First-principles data

Q: What does PBEsol ΔSCF on r2SCAN+rVV10 geometries give for a surface Rh atom (bonded to 9 Rh, and to O of the adsorbate; 0.1 Å above the adsorbate-free surface's top heavy atom) beside intact adsorbed H2O on bare (111)-oriented rhodium surface (surface concentration Γ = 1.01 nm⁻²)?
A: The core-level Rh 3d5/2 binding energy (from the Fermi level, calibrated to one measured line) is 307.00 eV and the core-level Rh 3d5/2 binding-energy shift (relative to the substrate's own line) is -0.22 eV.